DFT results

formula & case & theory & remark & result \\
\hline
interstitial H in amorphous In2O3 (in cells of 150 atoms) & mean value over the sites & HISS + transition-state theory with r²SCAN prefactors & a learned potential made the glass; not checked against measurements; in r2SCAN it would probably ionise first at most sites; a larger cell would probably lower r2SCAN's barrier at most sites & log10 of the hop rate (s⁻¹) for the lowest-barrier H jump between metal atoms, charge state -1, 100 °C 1.5; log10 of the hop rate (s⁻¹) for the lowest-barrier H jump between metal atoms, charge state -1, 250 °C 4.9; log10 of the hop rate (s⁻¹) for the lowest-barrier H jump between metal atoms, charge state -1, 400 °C 6.7 \\
O_i in a-In-Ga-Zn-O (In:Ga:Zn = 1:3:2) & mean value over the sites & HSE06 + transition-state theory with r²SCAN prefactors & a learned potential made the glass; not checked against measurements; it may sooner change its charge at most sites; a lower hop is often missed & log10 of the lowest-barrier rate, s⁻¹, for relocating the O-O bond onto another O pair, charge state 0, T = 100 °C -6.3; log10 of the lowest-barrier rate, s⁻¹, for relocating the O-O bond onto another O pair, charge state 0, T = 250 °C -0.8; log10 of the lowest-barrier rate, s⁻¹, for relocating the O-O bond onto another O pair, charge state 0, T = 400 °C 2.2 \\
molecular N$_{2}$ interstitial defect in amorphous GaZnO (Ga/Zn = 1/1) & averaged over sites lining the voids & DD-PBE0 + transition-state theory with r²SCAN prefactors & a learned potential made the glass; not checked against measurements; a lower hop is often missed; one hop doesn't show how mobile it is & log10 of the per-second rate of N$_{2}$ relocation over the lowest barrier, 0 charge state, 100 °C -8.8; log10 of the per-second rate of N$_{2}$ relocation over the lowest barrier, 0 charge state, 250 °C -2.8; log10 of the per-second rate of N$_{2}$ relocation over the lowest barrier, 0 charge state, 400 °C 0.5 \\
Cl_i defect in amorphous Ga-Zn oxide, cation ratio Ga:Zn = 2:1 & mean value over the sites & HISS + transition-state theory with r²SCAN prefactors & a learned potential made the glass; not checked against measurements; a lower hop is often missed; one hop doesn't show how mobile it is & log10 ν for the lowest-barrier Cl move to another site, ν in s⁻¹, q = -1, at 100 °C -6.2; log10 ν for the lowest-barrier Cl move to another site, ν in s⁻¹, q = -1, at 250 °C -0.9; log10 ν for the lowest-barrier Cl move to another site, ν in s⁻¹, q = -1, at 400 °C 2.1 \\
interstitial F in amorphous In-Ga-Zn oxide (In:Ga:Zn = 1:2:1) & mean over sites & HSE06 + transition-state theory with r²SCAN prefactors & a learned potential made the glass; not checked against measurements; a lower hop is often missed; one hop doesn't show how mobile it is & log10 ν for the lowest-barrier F move to another site, ν in s⁻¹, q = -1, at 100 °C 0.3; log10 ν for the lowest-barrier F move to another site, ν in s⁻¹, q = -1, at 250 °C 3.9; log10 ν for the lowest-barrier F move to another site, ν in s⁻¹, q = -1, at 400 °C 5.9 \\
an O vacancy in amorphous In-Si oxide (In:Si = 14:1) & mean over sites & DD-PBE0 + transition-state theory with r²SCAN prefactors & a learned potential made the glass; not checked against measurements; only 6 of 24 sites gave a value; in r2SCAN it would probably ionise first at most sites; a larger cell would probably lower r2SCAN's barrier at most sites & order of magnitude (log10) of the per-second rate of the vacancy's lowest-barrier move at 100 °C, charge state 0 -7.1; order of magnitude (log10) of the per-second rate of the vacancy's lowest-barrier move at 250 °C, charge state 0 -1.2; order of magnitude (log10) of the per-second rate of the vacancy's lowest-barrier move at 400 °C, charge state 0 2.1 \\
O-site Cl dopant in amorphous InGaZnO (In/Ga/Zn = 1/4/1) & mean value over the sites & HISS + transition-state theory with r²SCAN prefactors & a learned potential made the glass; not checked against measurements; a lower hop is often missed; one hop doesn't show how mobile it is & log10 ν for the lowest-barrier Cl move to another site, ν in s⁻¹, q = +1, at 100 °C -12.8; log10 ν for the lowest-barrier Cl move to another site, ν in s⁻¹, q = +1, at 250 °C -5.4; log10 ν for the lowest-barrier Cl move to another site, ν in s⁻¹, q = +1, at 400 °C -1.3 \\